DFT results

compound & case & theory & remark & result \\
\hline
5-layer stack of WSe2 in AbA BaB CbC BaB AbA stacking & atomic planes listed from the bottom, A/B/C for anions and a/b/c for cations & LDA & not checked against measurements & E$_{VBM}$ − E$_{vac}$ (top side) -5.089 eV; CB edge position vs. top vacuum level -4.122 eV \\
bilayer MoSe$_2$ (bottom)/WSSe (top, S-W-Se going up) with stacking sequence AbA BaB & site order bottom to top, uppercase = anion, coherently strained layers & optB86b-vdW & not checked against measurements & E$_{VBM}$ − E$_{vac}$ (top side) -4.721 eV; CB edge position vs. top vacuum level -3.606 eV \\
an antiparallel bilayer of PtS2 in AbC AcB stacking & under a vertical pressure of 2 GPa, sites lettered from the bottom, anions in capitals & rev-vdW-DF2 with spin-orbit coupling & not checked against measurements & VB maximum position w.r.t. the vacuum above the slab (at 0.23 of the Γ→K segment) -5.809 eV; fraction of the VBM state localized on layer 1 from the bottom 56 %; fraction of the VBM state localized on layer 2 from the bottom 44 %; vacuum-aligned CBM (top-side vacuum, 0.50 of the way from Γ to M) -4.890 eV; contribution of layer 1 from the bottom to the conduction band minimum 36 %; contribution of layer 2 from the bottom to the conduction band minimum 64 % \\
AbA BaB stacking configuration of the H-MoSTe-on-MoSe$_2$ bilayer (Te-Mo-S, Te facing MoSe$_2$) & site order bottom to top, uppercase = anion, coherently strained layers & optB86b-vdW & not checked against measurements & E$_{VBM}$ − E$_{vac}$ (top side) -6.120 eV; CB edge position vs. top vacuum level -5.371 eV \\
bilayer of GaSe-type Ga2SSe (Se-Ga-Ga-S from the bottom) on H-MoTe2 in AbA CbbC stacking & site order bottom to top, uppercase = anion, coherently strained layers & LDA & not checked against measurements & E$_{VBM}$ − E$_{vac}$ (top side) -5.388 eV; CB edge position vs. top vacuum level -4.334 eV \\
an antiparallel bilayer of SnS2 on HfS2 in AbC BaC stacking & sites lettered from the bottom, anions in capitals, strained to a common lattice & rev-vdW-DF2 & not checked against measurements & E$_{VBM}$ − E$_{vac}$ (top side) -6.633 eV; CB edge position vs. top vacuum level -5.508 eV \\
bilayer of α-In2Se3 (fourfold side down) on α-In2Se3 (fourfold side up) in AcBbA BaAcB stacking & atomic planes listed from the bottom, A/B/C for anions and a/b/c for cations & rev-vdW-DF2 with spin-orbit coupling & not checked against measurements & zone-center VBM energy with the top-side vacuum level set to zero -6.424 eV; fraction of the VBM state localized on layer 1 from the bottom 50 %; fraction of the VBM state localized on layer 2 from the bottom 50 %; E$_{CBM}$(Γ) − E$_{vac}$ (top side) -5.989 eV; contribution of layer 1 from the bottom to the conduction band minimum 50 %; contribution of layer 2 from the bottom to the conduction band minimum 50 % \\
an antiparallel bilayer of PtSe2 on HfS2 in AbC BaC stacking & sites lettered from the bottom, anions in capitals, strained to a common lattice & r²SCAN+rVV10 & not checked against measurements & E$_v$ relative to the top-surface vacuum level (maximum at k = 0.16 × ΓM from Γ) -5.892 eV; fraction of the VBM state localized on layer 1 from the bottom 0.00 %; fraction of the VBM state localized on layer 2 from the bottom 100 %; vacuum-aligned CBM at M (top-side vacuum reference) -5.191 eV; contribution of layer 1 from the bottom to the conduction band minimum 99 %; contribution of layer 2 from the bottom to the conduction band minimum 1 % \\
stack of MoS2, MoS2 and WS2 (bottom to top) in AbA BaB CbC stacking & site order bottom to top, uppercase = anion, coherently strained layers & HSE06 on r²SCAN+rVV10 geometries & not checked against measurements & zone-center VBM energy with the top-side vacuum level set to zero -5.722 eV; fraction of the VBM state localized on layer 1 from the bottom 13 %; fraction of the VBM state localized on layer 2 from the bottom 52 %; fraction of the VBM state localized on layer 3 from the bottom 35 %; CBM energy at the K point referenced to the top-surface vacuum level -4.153 eV; contribution of layer 1 from the bottom to the conduction band minimum 0.00 % \\
MoS$_2$ monolayer on a polar single-layer α-In$_2$Se$_3$ substrate & √7×√7 on 2×2 cells, rotated by 19°, the polar layer strained to fit, the polar layer's dipole towards MoS2, which lies on its fourfold side & HSE06 on r²SCAN+rVV10 geometries & not checked against measurements & valence band maximum relative to the vacuum above (at 0.82 of the way from Γ to M in the supercell's folded zone) -5.834 eV; fraction of the VBM state localized on layer 1 from the bottom 100 %; fraction of the VBM state localized on layer 2 from the bottom 0.00 %; CBM energy vs. upper vacuum level (supercell Γ point) -4.399 eV; contribution of layer 1 from the bottom to the conduction band minimum 95 %; contribution of layer 2 from the bottom to the conduction band minimum 5 % \\
vertical heterostructure of one WSe$_2$ monolayer on one polar α-In$_2$Se$_3$-type In$_2$S$_3$ monolayer & (2×2)/(√3×√3)R30° supercell, polar layer strained to match, polarization pointing toward WSe$_2$ on its tetrahedral side & rev-vdW-DF2 & not checked against measurements & E$_{VBM}$ − E$_{vac}$ (top side) -5.325 eV; CB edge position vs. top vacuum level -4.304 eV \\
AbA CaC stacking configuration of the H-WSTe-on-MoSe$_2$ bilayer (S-W-Te, S facing MoSe$_2$) & site order bottom to top, uppercase = anion, coherently strained layers & HSE06 on r²SCAN+rVV10 geometries & not checked against measurements & zone-center VBM energy with the top-side vacuum level set to zero -3.971 eV; fraction of the VBM state localized on layer 1 from the bottom 56 %; fraction of the VBM state localized on layer 2 from the bottom 44 %; CBM at 0.56 of Γ→K vs. vacuum (top surface) -2.860 eV; contribution of layer 1 from the bottom to the conduction band minimum 4 %; contribution of layer 2 from the bottom to the conduction band minimum 96 % \\
5-layer stack of MoS2 in AbA BcB CbC BcB CbC stacking & atomic planes listed from the bottom, A/B/C for anions and a/b/c for cations & LDA & not checked against measurements & E$_{VBM}$ − E$_{vac}$ (top side) -5.451 eV; CB edge position vs. top vacuum level -4.640 eV \\
bilayer MoSe$_2$ (bottom)/MoSSe (top, S-Mo-Se going up) with stacking sequence AbA CaC & site order bottom to top, uppercase = anion, coherently strained layers & HSE06 on r²SCAN+rVV10 geometries & not checked against measurements & valence band maximum at the K point with respect to the top-surface vacuum level -4.919 eV; fraction of the VBM state localized on layer 1 from the bottom 100 %; fraction of the VBM state localized on layer 2 from the bottom 0.00 %; CBM energy at the K point referenced to the top-surface vacuum level -3.807 eV; contribution of layer 1 from the bottom to the conduction band minimum 0.00 %; contribution of layer 2 from the bottom to the conduction band minimum 100 % \\
bilayer SnSe$_2$ (antiparallel, AbC AcB stacking) & +2% in-plane biaxial strain, sites labeled bottom to top, uppercase for anions and lowercase for cations & LDA & not checked against measurements & E$_{VBM}$ − E$_{vac}$ (top side) -6.069 eV; CB edge position vs. top vacuum level -5.573 eV \\
a 4-layer stack of GaS in AbbA BccB CaaC AbbA stacking & sites lettered from the bottom, anions in capitals & r²SCAN+rVV10 & not checked against measurements & VB maximum position w.r.t. the vacuum above the slab (at 0.03 of the Γ→K segment) -5.978 eV; fraction of the VBM state localized on layer 1 from the bottom 12 %; fraction of the VBM state localized on layer 2 from the bottom 36 %; fraction of the VBM state localized on layer 3 from the bottom 38 %; fraction of the VBM state localized on layer 4 from the bottom 14 %; vacuum-aligned CBM at M (top-side vacuum reference) -3.904 eV \\
antiparallel bilayer of WS2 in AbA CbC stacking & atomic planes listed from the bottom, A/B/C for anions and a/b/c for cations & r²SCAN+rVV10 & not checked against measurements & zone-center VBM energy with the top-side vacuum level set to zero -5.560 eV; fraction of the VBM state localized on layer 1 from the bottom 50 %; fraction of the VBM state localized on layer 2 from the bottom 50 %; CBM energy at the K point referenced to the top-surface vacuum level -3.990 eV; contribution of layer 1 from the bottom to the conduction band minimum 50 %; contribution of layer 2 from the bottom to the conduction band minimum 50 % \\
mirror-symmetric MoSe$_2$/WSe$_2$/MoSe$_2$ trilayer in the AbA/BcB/AbA configuration & site order bottom to top, uppercase = anion, coherently strained layers & optB86b-vdW & not checked against measurements & E$_{VBM}$ − E$_{vac}$ (top side) -5.131 eV; CB edge position vs. top vacuum level -4.077 eV \\
monolayer NbOCl$_2$ in the NbOI$_2$ structure & biaxial strain ε = +4%, relaxation started from a polar configuration & r2SCAN & not checked against measurements & E$_{VBM}$ − E$_{vac}$ (top side) -6.087 eV; CB edge position vs. top vacuum level -4.767 eV \\
a 5-layer stack of BN in Ab Bc Ca Bc Ca stacking & sites lettered from the bottom, anions in capitals & r²SCAN+rVV10 & not checked against measurements & valence band maximum at the K point with respect to the top-surface vacuum level -5.854 eV; fraction of the VBM state localized on layer 1 from the bottom 100 %; fraction of the VBM state localized on layer 2 from the bottom 0.00 %; fraction of the VBM state localized on layer 3 from the bottom 0.00 %; fraction of the VBM state localized on layer 4 from the bottom 0.00 %; fraction of the VBM state localized on layer 5 from the bottom 0.00 % \\
antiparallel bilayer of H-MoTe2 in AbA CbC stacking & atomic planes listed from the bottom, A/B/C for anions and a/b/c for cations & rev-vdW-DF2 & not checked against measurements & E$_{VBM}$ − E$_{vac}$ (top side) -5.088 eV; CB edge position vs. top vacuum level -4.020 eV \\
monolayer SnTe in the SnS structure & biaxial strain ε = +4%, relaxation started from a polar configuration & LDA & not checked against measurements & E$_{VBM}$ − E$_{vac}$ (top side) -4.646 eV; CB edge position vs. top vacuum level -3.819 eV \\
a parallel bilayer of PtSe2 on SnS2 in AbC BcA stacking & sites lettered from the bottom, anions in capitals, strained to a common lattice & optB86b-vdW & not checked against measurements & E$_{VBM}$ − E$_{vac}$ (top side) -5.784 eV; CB edge position vs. top vacuum level -5.355 eV \\
3-layer stack of WSi2N4 in AbBcBbA BcCaCcB AbBcBbA stacking & atomic planes listed from the bottom, A/B/C for anions and a/b/c for cations & rev-vdW-DF2 & not checked against measurements & E$_{VBM}$ − E$_{vac}$ (top side) -5.335 eV; CB edge position vs. top vacuum level -3.416 eV \\
monolayer SnSe2 on a polar monolayer of α-In2Se3-type Ga2Se3 & 1×1 on 1×1 cells, the polar layer strained to fit, the polar layer's dipole towards SnSe2, which lies on its fourfold side & optB86b-vdW & not checked against measurements; rough, as the gap is nearly or fully closed & E$_{VBM}$ − E$_{vac}$ (top side) -5.406 eV; CB edge position vs. top vacuum level -5.396 eV \\
a 7-layer stack of MoSe2 in AbA BcB CaC AbA BcB CaC AbA stacking & sites lettered from the bottom, anions in capitals & r²SCAN+rVV10 & not checked against measurements & zone-center VBM energy with the top-side vacuum level set to zero -5.302 eV; fraction of the VBM state localized on layer 1 from the bottom 0.00 %; fraction of the VBM state localized on layer 2 from the bottom 0.00 %; fraction of the VBM state localized on layer 3 from the bottom 1 %; fraction of the VBM state localized on layer 4 from the bottom 8 %; fraction of the VBM state localized on layer 5 from the bottom 29 % \\
single-layer SnS sheet with the SnS-type lattice & -2% zigzag strain, transverse lattice parameter fixed, optimized from a polar starting geometry & r2SCAN & not checked against measurements & E$_{VBM}$ − E$_{vac}$ (top side) -4.977 eV; CB edge position vs. top vacuum level -3.172 eV \\
a bilayer of WSSe (S-W-Se from the bottom) on WSe2 in AbA CbC stacking & sites lettered from the bottom, anions in capitals, strained to a common lattice & LDA & not checked against measurements & E$_{VBM}$ − E$_{vac}$ (top side) -4.742 eV; CB edge position vs. top vacuum level -3.634 eV \\
monolayer GeSe in the SnS structure & under +2% uniaxial strain along the armchair direction, zigzag lattice constant fixed, relaxed from a polar initial structure & PBEsol with spin-orbit coupling & not checked against measurements & valence band maximum relative to the vacuum above (at 0.79 of the way from Γ to X) -4.413 eV; CBM at 0.80 of Γ→Y vs. vacuum (top surface) -3.511 eV \\
an antiparallel bilayer of SnSe2 on HfSe2 in AbC AcB stacking & sites lettered from the bottom, anions in capitals, strained to a common lattice & rev-vdW-DF2 & not checked against measurements & E$_{VBM}$ − E$_{vac}$ (top side) -5.783 eV; CB edge position vs. top vacuum level -5.403 eV \\
Ga$_2$S$_3$ analogue of monolayer α-In$_2$Se$_3$ & ε$_{biaxial}$ = +1%, optimised from a polar initial guess, 4-coordinated metal side down and 6-coordinated side up & PBEsol with spin-orbit coupling & not checked against measurements & E$_v$ relative to the top-surface vacuum level (maximum at k = 0.31 × ΓM from Γ) -6.848 eV; E$_{CBM}$(Γ) − E$_{vac}$ (top side) -5.187 eV \\
antiparallel bilayer of GaSe-type AlS on H-MoTe2 in AbA CbbC stacking & site order bottom to top, uppercase = anion, coherently strained layers & optB86b-vdW & not checked against measurements & E$_{VBM}$ − E$_{vac}$ (top side) -4.984 eV; CB edge position vs. top vacuum level -4.294 eV \\